First-principles data

With r2SCAN meta-GGA, we obtain for Ca₂ZnMoO₆ (P2₁/c, no. 14) a volume per atom of 11.6 Å3/atom.
Calculations on K₄IrH₆ (Im3̄m, no. 229) with r2SCAN meta-GGA yield a volume per atom of 22.3 Å3/atom.